DFT results

PET-OMat-S (machine-learned potential) predicts that Nb3Mn5Co3Ga intermetallic (space group #156) has an incompressibility of 188 GPa.
r2SCAN meta-GGA predicts that Hf3Sn (space group Pm-3n) has an incompressibility of 118 GPa.
SevenNet-l3i5 (machine-learned potential) gives InAl4P4As (space group #44) an incompressibility of 72 GPa.
DFT (PBEsol) predicts that ZrCo5 intermetallic (space group #191) has an incompressibility of 204 GPa.
r2SCAN meta-GGA predicts that calcium indium fluoride (CaInF6) (space group #225) has an incompressibility of 54 GPa.
MACE-MPA-0 (machine-learned potential) predicts that chromium arsenide (Cr3As) (space group #223) has an incompressibility of 222 GPa.
SevenNet-l3i5 (machine-learned potential) predicts that magnesium tungsten manganese boride (MgWMn2B4) (space group #47) (lattice fixed to that of MgCrMn2B4) has an incompressibility of 270 GPa.
r2SCAN meta-GGA gives V3In (space group P4/mmm) an incompressibility of 152 GPa.
EAM (force field) gives CoPd3Ni4 intermetallic (space group #139) an incompressibility of 154 GPa.
HSE12s gives GaCu2Ag intermetallic (space group #123) (lattice fixed to that of AuCu2Ag) an incompressibility of 78 GPa.
DFT (PBEsol) predicts that Sc3Ag2In intermetallic (space group #123) has an incompressibility of 86 GPa.
PET-OMat-S (machine-learned potential) predicts that Ir3Co4Ag intermetallic (space group #8) has an incompressibility of 209 GPa.
PET-MAD-S 1.6+D3(BJ) (machine-learned potential) predicts that rubidium cadmium indium chloride (RbCdInCl6) (space group #149) has an incompressibility of 18 GPa.
DFT (PBEsol) gives PdCuSn4 (space group P4/mmm) (on the lattice of PdAgSn4) an incompressibility of 58 GPa.
MACE-MPA-0 (machine-learned potential) gives CaIrFeP2 (space group I-4m2) an incompressibility of 86 GPa.
MACE-MPA-0 (machine-learned potential) predicts that InGa6As7 (space group R3m) has an incompressibility of 59 GPa.